formula; space group; method; effective density of valence states at 300 K [per cm³]; distance to the next valence band of its spin [eV]; distance to the valence top of the other spin [eV]
Cs2Cu2CrS4; P42/mcm; r²SCAN; 2.3e+19; 0.00; 0.51
Na2EuMgSb2; Pmc21; r²SCAN+rVV10; 1e+20; 0.03; 0.93
Sr2YbPaO6; R-3m; r²SCAN; 3.6e+20; 0.03; 0.44
Rb2LiTiBr6; C2/m; r²SCAN+U+rVV10; 1.2e+20; 1.12; 1.01
CuTi2O2(PO4)2; P21/c; r²SCAN; 3e+20; 0.00; 0.32
ZnMn3Cr8S16; R3m; r²SCAN; 4.5e+19; 0.00; 0.14
Cs2CoNbS4; P-1; r²SCAN+rVV10; 2.2e+20; 0.01; 0.76
Li2Mn3F8; P-1; r²SCAN+U; 6.6e+20; 0.16; 0.24